First-principles data

With r2SCAN+SOC, we obtain for Mg3Se2S in Immm a r2SCAN gap with the coupling of 2.60 eV.